Al2VO4 (space group P4122), start: r²SCAN; spin-polarised G0W0 from r2SCAN (with PBEsol+U's spin-orbit coupling added); Eg (r²SCAN+G₀W₀+SOC) 3.13 eV; CBM exchange splitting Δex (G₀W₀/r²SCAN + SOC) 0.00 eV; onset of unoccupied d states measured from the conduction band bottom (G0W0+SOC, r2SCAN starting point) 1.20 eV